Calculated properties

Ni(001)/baddeleyite-type ZrO2(−111) interface by r2SCAN+rVV10 → interlayer distance at the interface 1.48 Å
Cd(0001) on TaN(110) (rock salt structure) by r2SCAN+rVV10 → interlayer distance at the interface 2.47 Å
RuAl(110) on CaF2(111) (fluorite structure) by r2SCAN+rVV10 → interlayer distance at the interface 2.13 Å
Pd(001)/SnO2(110) interface by r2SCAN+rVV10 → interlayer distance at the interface 1.53 Å
TiN(001)/ZrO2-terminated BaZrO3(001) interface by r2SCAN+rVV10 → interlayer distance at the interface 2.23 Å
Nb(110)/BaF2(110) interface by r2SCAN+rVV10 → interlayer distance at the interface 2.22 Å
Mo(110)/KBr(001) interface by r2SCAN+rVV10 → interlayer distance at the interface 2.44 Å
Rh(001) on CaTiO3(001) (orthorhombic perovskite structure) by r2SCAN+rVV10 → interlayer distance at the interface 1.95 Å
Sb(0001) on CaO(001) (rock salt structure) by r2SCAN+rVV10 → interlayer distance at the interface 3.23 Å
Pd(111) on LiGaO2(100) (β-NaFeO2 structure) by r2SCAN+rVV10 → interlayer distance at the interface 2.06 Å
Ag(001) on Hf-ended SrHfO3(101) (orthorhombic perovskite structure) by r2SCAN+rVV10 → interlayer distance at the interface 2.29 Å
Bi(0001) on VC(110) (rock salt structure) by r2SCAN+rVV10 → interlayer distance at the interface 2.32 Å
Sn(100)/rutile-type TiO2(100) interface by r2SCAN+rVV10 → interlayer distance at the interface 2.51 Å
Pd(111)/TiO2-terminated SrTiO3(001) interface by r2SCAN+rVV10 → interlayer distance at the interface 2.25 Å
CuPd(110) on Ca-ended CaTiO3(010) (orthorhombic perovskite structure) by r2SCAN+rVV10 → interlayer distance at the interface 2.33 Å
Pb(001)/MgF2(100) interface by r2SCAN+rVV10 → interlayer distance at the interface 2.91 Å
In(101)/SrSnO3(001) interface by r2SCAN+rVV10 → interlayer distance at the interface 2.05 Å
Cr(110)/SrO(001) interface by r2SCAN+rVV10 → interlayer distance at the interface 2.72 Å
Pt(001)/La-terminated La2SiO5(010) interface by r2SCAN+rVV10 → interlayer distance at the interface 2.13 Å
Ni(111) on BiOCl(001) (matlockite structure) by r2SCAN+rVV10 → interlayer distance at the interface 2.36 Å
Ta(110)/Sc2O3(110) interface by r2SCAN+rVV10 → interlayer distance at the interface 1.94 Å
Ag(001)/Sn-terminated SrSnO3(010) interface by r2SCAN+rVV10 → interlayer distance at the interface 2.10 Å
Bi(0001)/BeO(10−10) interface by r2SCAN+rVV10 → interlayer distance at the interface 3.23 Å
Pt(001)/Mg2SiO4(100) interface by r2SCAN+rVV10 → interlayer distance at the interface 2.08 Å